{"compound": "Mo₆C₅", "space_group": "C2/m, #12", "system": "(1 1 0) surface plane, 4.4 Å film", "method": "DFT (PBEsol)", "specific surface energy [J m⁻²]": 2.52}
{"compound": "Bi₂Mg₂Eu", "space_group": "P3̄m1, #164", "system": "(0001) surface plane, 15.3 Å film", "method": "DFT (PBEsol)", "specific surface energy [J m⁻²]": 0.55}
{"compound": "orthorhombic-II zirconium dioxide", "system": "(0 0 1) surface plane, 6.5 Å film", "observed": "ZrO2 (monoclinic, P21/c): mean surface energy = 1.9 J/m² (surface enthalpy, derived from experimental data)", "method": "DFT (PBEsol)", "specific surface energy [J m⁻²]": 1.09}
{"compound": "Cd2P3I", "space_group": "C2/c", "system": "(001) surface, 3.7 Å film", "method": "PET-OMAD-S+D3(BJ) (machine-learned potential)", "remark": "doubtful", "specific surface energy [J m⁻²]": 0.65}
{"compound": "stumpflite (PtSb)", "system": "(112̄0) surface plane, 6.3 Å film", "method": "DFT (PBE)", "specific surface energy [J m⁻²]": 0.69}
{"compound": "211 MAX phase vanadium aluminum carbide", "system": "(112̄0) surface plane, 4.3 Å film", "method": "SCAN", "remark": "doubtful: it includes the strain energy of another functional's geometry", "specific surface energy [J m⁻²]": 2.84}
{"compound": "β-tin Si", "space_group": "I41/amd", "system": "(001) surface, 7.9 Å film", "observed": "Si (Fd-3m): surface energy = 1.24 J/m²", "method": "DFT (r2SCAN)", "remark": "doubtful: it includes the strain energy of another functional's geometry", "specific surface energy [J m⁻²]": 0.86}
{"compound": "rock-salt PbSe", "space_group": "Fm-3m", "system": "(001) surface, 18.5 Å film", "method": "SCAN", "specific surface energy [J m⁻²]": 0.23}
{"compound": "ordered Ba₀.₅Sr₀.₅Si₂", "space_group": "C222₁, #20", "system": "(1 1 0) surface plane, 6.7 Å film", "method": "DFT (r2SCAN)", "specific surface energy [J m⁻²]": 0.91}
{"compound": "NiCo₂VSi₂", "space_group": "P2₁/m, #11", "system": "(0 1 0) surface plane, 3.5 Å film", "method": "DFT (PBEsol)", "specific surface energy [J m⁻²]": 2.42}
{"compound": "YPtSb", "space_group": "F-43m", "system": "(110) surface, 11.5 Å film", "method": "DFT (r2SCAN)", "specific surface energy [J m⁻²]": 1.24}
{"compound": "NiW", "space_group": "P4/mmm, #123", "system": "(1 1 0) surface plane, 9.3 Å film", "method": "DFT (PBEsol)", "specific surface energy [J m⁻²]": 3.11}
{"compound": "zinc-blende indium nitride", "system": "(1 1 0) surface plane, 3.5 Å film", "method": "DFT (PBE)", "remark": "doubtful: it includes the strain energy of another functional's geometry", "specific surface energy [J m⁻²]": 1.11}
{"compound": "CuAl", "space_group": "P6̄m2, #187", "system": "(112̄0) surface plane, 5.5 Å film", "method": "PET-MAD-S 1.6 (machine-learned potential)", "specific surface energy [J m⁻²]": 1.34}
{"compound": "TiGe₂O₆", "space_group": "C2, #5", "system": "(0 0 1) surface plane, 17.6 Å film", "method": "MS2", "remark": "doubtful: it includes the strain energy of another functional's geometry", "specific surface energy [J m⁻²]": 0.41}
{"compound": "RhO2", "space_group": "P42/mnm", "system": "(001) surface, 4.6 Å film", "method": "DFT (PBEsol)", "specific surface energy [J m⁻²]": 2.46}
{"compound": "HfPtGe2", "space_group": "Pmn21", "system": "(100) surface, 3.8 Å film", "method": "BLYP", "remark": "doubtful: it includes the strain energy of another functional's geometry", "specific surface energy [J m⁻²]": 0.67}
{"compound": "Pt", "space_group": "Fm-3m", "system": "(111) surface, 11.5 Å film", "observed": "Pt (Fm-3m): mean surface energy = 2.28 J/m² (solid at melting point)", "method": "EAM (force field)", "specific surface energy [J m⁻²]": 1.44}
{"compound": "In4NP2As", "space_group": "R3m", "system": "(11-20) surface, 6.1 Å film", "method": "PET-OMat-S (machine-learned potential)", "specific surface energy [J m⁻²]": 0.50}
{"compound": "CdPbSTe", "space_group": "R3m, #160", "system": "(112̄0) surface plane, 4.3 Å film", "method": "DFT (PBEsol)", "remark": "doubtful: it includes the strain energy of another functional's geometry", "specific surface energy [J m⁻²]": 0.18}
{"compound": "Cu₃InO₂", "space_group": "R3̄m, #166", "system": "(0001) surface plane, 13.0 Å film", "method": "DFT (PBE)", "remark": "doubtful: it includes the strain energy of another functional's geometry", "specific surface energy [J m⁻²]": 0.01}
{"compound": "HfVO4", "space_group": "Pc", "system": "(010) surface, 14.8 Å film", "method": "PET-OMat-S (machine-learned potential)", "specific surface energy [J m⁻²]": 1.36}
{"compound": "AlGa₂As₃", "space_group": "Cm, #8", "system": "(0 1 0) surface plane, 12.1 Å film", "method": "MACE-MPA-0 (machine-learned potential)", "specific surface energy [J m⁻²]": 0.62}
{"compound": "CdZnSb4", "space_group": "F222", "system": "(110) surface, 6.9 Å film", "method": "DFT (PBE)", "specific surface energy [J m⁻²]": 0.41}
{"compound": "TiCaO₂Te", "space_group": "P3m1, #156", "system": "(112̄0) surface plane, 7.3 Å film", "method": "DFT (r2SCAN)", "remark": "doubtful: it includes the strain energy of another functional's geometry", "specific surface energy [J m⁻²]": 0.27}
{"compound": "tetragonal tungsten disilicide", "space_group": "I4/mmm, #139", "system": "(1 1 0) surface plane, 11.3 Å film", "method": "DFT (PBEsol)", "specific surface energy [J m⁻²]": 2.54}
{"compound": "MnP-type NiSi", "space_group": "Pnma", "system": "(001) surface, 5.6 Å film", "method": "DFT (r2SCAN)", "remark": "doubtful: it includes the strain energy of another functional's geometry", "specific surface energy [J m⁻²]": 1.92}
{"compound": "B2 FeCo", "space_group": "Pm3̄m, #221", "system": "(1 1 0) surface plane, 4.0 Å film", "method": "MACE-MPA-0 (machine-learned potential)", "specific surface energy [J m⁻²]": 2.27}
{"compound": "h-Al₂Ti", "system": "(0 1 0) surface plane, 6.0 Å film", "method": "DFT (PBE)", "remark": "doubtful: it includes the strain energy of another functional's geometry", "specific surface energy [J m⁻²]": 1.55}
{"compound": "Mo₃TiC₂N₂", "space_group": "P3̄m1, #164", "system": "(112̄0) surface plane, 5.7 Å film", "method": "DFT-LDA", "specific surface energy [J m⁻²]": 3.40}
{"compound": "hafnium phosphide", "space_group": "Fm3̄m, #225", "system": "(0 0 1) surface plane, 15.7 Å film", "method": "DFT (PBE)", "specific surface energy [J m⁻²]": 0.73}
{"compound": "ScAlN2", "space_group": "P3m1", "system": "(11-20) surface, 6.7 Å film", "method": "DFT-LDA", "remark": "doubtful: it includes the strain energy of another functional's geometry", "specific surface energy [J m⁻²]": 1.79}